crystal; case; method; remark; result
[FeF(H₂O)₅]²⁺ + F⁻ = [FeF₂(H₂O)₄]⁺ + H₂O in aqueous solution; -; r2SCAN-D4/SMD//B3LYP-D4 with 12 explicit outer waters; "the same calculation in ωB97M-V/SMD missed its lab check; the method's mean absolute error on like measurements is 1.9 log units"; log K for binding at 25 °C 5.6
the aqueous equilibrium [Hg(NH3)(H2O)5]²⁺ + NH3 ⇌ [Hg(NH3)2(H2O)2]²⁺ + 3 H2O; -; ωB97M-V/SMD//B3LYP-D4 with 12 explicit outer waters; "this method missed its lab check; the method's mean absolute error on like measurements is 1.8 log units"; "log K for binding at 25 °C 8.6; ΔG°_rxn(25 °C) -49.3 kJ/mol"
aqueous-phase conversion of [Al(H₂O)₆]³⁺ to [Al(C₄H₄O₄)(H₂O)₅]⁺ by uptake of C₄H₄O₄²⁻ and loss of H₂O; ligand, in any protonation state: succinate; r2SCAN-D4/SMD//B3LYP-D4 with no outer waters; "the same calculation in ωB97M-V/SMD missed its lab check; the method's mean absolute error on like measurements is 8.8 log units"; log K for binding at 25 °C 22.9
[Fe(H₂O)₆]³⁺ + C₂H₃N₃ ⇌ [Fe(C₂H₃N₃)(H₂O)₅]³⁺ + H₂O in water; ligand, in any protonation state: 1,2,3-triazole; PBE0-D3(BJ)/SMD//B3LYP-D4 with 12 explicit outer waters; "the same calculation in ωB97M-V/SMD missed its lab check; the method's mean absolute error on like measurements is 2.2 log units"; log K for binding at 25 °C -1.2
the aqueous equilibrium [Al(H2O)6]³⁺ + C3H6NO3⁻ ⇌ [Al(C3H6NO3)(H2O)4]²⁺ + 2 H2O; ligand, in any protonation state: L-serinate; ωB97M-V/SMD//B3LYP-D4 with no outer waters; "this method missed its lab check; the method's mean absolute error on like measurements is 8.1 log units"; "log K for binding at 25 °C 19.5; ΔG°_rxn(25 °C) -111.3 kJ/mol"
reaction [Sn(H₂O)₅]²⁺ + C₆H₅O₇³⁻ ⇌ [Sn(C₆H₅O₇)(H₂O)]⁻ + 4 H₂O in aqueous solution; ligand, in any protonation state: citrate; ωB97M-V/C-PCM//B3LYP-D4 with no outer waters; the same calculation in ωB97M-V/SMD missed its lab check; log K for binding at 25 °C 43.9
solution-phase equilibrium C₆H₄NO₂⁻ + [Ni(H₂O)₆]²⁺ ⇌ [Ni(C₆H₄NO₂)(H₂O)₄]⁺ + 2 H₂O (solvent: water); ligand, in any protonation state: picolinate; ωB97M-V/SMD//B3LYP-D4 with no outer waters; "this method missed its lab check; the method's mean absolute error on like measurements is 8.1 log units"; "log K for binding at 25 °C 13.5; ΔG°_rxn(25 °C) -76.9 kJ/mol"
the aqueous equilibrium [In(H2O)6]³⁺ + C3H5NO2S²⁻ ⇌ [In(C3H5NO2S)(H2O)4]⁺ + 2 H2O; ligand, in any protonation state: L-cysteinate; ωB97M-V/SMD//B3LYP-D4 with no outer waters; "this method missed its lab check; the method's mean absolute error on like measurements is 8.1 log units"; "log K for binding at 25 °C 37.9; ΔG°_rxn(25 °C) -216.1 kJ/mol"
the aqueous equilibrium [Ga(H2O)6]³⁺ + H3SiO4⁻ ⇌ [Ga(H3SiO4)(H2O)5]²⁺ + H2O; ligand, in any protonation state: silicate; PBE0-D3(BJ)/SMD//B3LYP-D4 with 12 explicit outer waters; "the same calculation in ωB97M-V/SMD missed its lab check; the method's mean absolute error on like measurements is 2.2 log units"; log K for binding at 25 °C 6.5
coordination of the C₂H₂N₃⁻ anion to [Au(H₂O)₂]⁺ in water to yield neutral [Au(C₂H₃N₃)(OH)] and release one H₂O; ligand, in any protonation state: 1,2,4-triazole; ωB97M-V/C-PCM//B3LYP-D4 with no outer waters; the same calculation in ωB97M-V/SMD missed its lab check; log K for binding at 25 °C 23.3
formation of [Au(C₅H₇O₂)(H₂O)₃]²⁺ from [Au(H₂O)₄]³⁺ and C₅H₇O₂⁻ in aqueous solution with release of H₂O; ligand, in any protonation state: acetylacetonate; ωB97M-V/C-PCM//B3LYP-D4 with no outer waters; "the same calculation in ωB97M-V/SMD missed its lab check; a structure keeps a stray imaginary mode"; log K for binding at 25 °C 64.5
reaction of [Ag(H₂O)₅]⁺ with C₃H₃N₂⁻ in water yielding dissolved [Ag(C₃H₄N₂)(OH)] plus 4 H₂O; ligand, in any protonation state: imidazole; ωB97M-V/C-PCM//B3LYP-D4 with no outer waters; "the same calculation in ωB97M-V/SMD missed its lab check; a structure keeps a stray imaginary mode"; log K for binding at 25 °C 13.4
complexation equilibrium [Cu(H₂O)₆]²⁺ + H₂P₂O₇²⁻ ⇌ [Cu(H₂P₂O₇)(H₂O)₅] + H₂O in water; ligand, in any protonation state: pyrophosphate; r2SCAN-D4/SMD//B3LYP-D4 with 12 explicit outer waters; "the same calculation in ωB97M-V/SMD missed its lab check; the method's mean absolute error on like measurements is 1.9 log units"; log K for binding at 25 °C 3.9
substitution equilibrium [Ga(H₂O)₆]³⁺ + I⁻ ⇄ [GaI(H₂O)₅]²⁺ + H₂O in aqueous medium; -; LC-ωPBE-D3(BJ)/SMD//B3LYP-D4 with no outer waters; "the same calculation in ωB97M-V/SMD missed its lab check; the method's mean absolute error on like measurements is 8.8 log units"; log K for binding at 25 °C 5.3
substitution equilibrium [Ga(H₂O)₆]³⁺ + Cl⁻ ⇄ [GaCl(H₂O)₅]²⁺ + H₂O in aqueous medium; -; ωB97M-V/SMD//B3LYP-D4 with 12 explicit outer waters plus a DLPNO-CCSD(T) correction found without them; "the same calculation in ωB97M-V/SMD missed its lab check; the method's mean absolute error on like measurements is 2.3 log units"; log K for binding at 25 °C -1.7
complexation equilibrium [Ca(H₂O)₉]²⁺ + C₆H₄O₂²⁻ ⇌ [Ca(C₆H₄O₂)(H₂O)₆] + 3 H₂O in water; ligand, in any protonation state: catecholate; LC-ωPBE-D3(BJ)/SMD//B3LYP-D4 with no outer waters; "the same calculation in ωB97M-V/SMD missed its lab check; the method's mean absolute error on like measurements is 8.8 log units"; log K for binding at 25 °C 18.7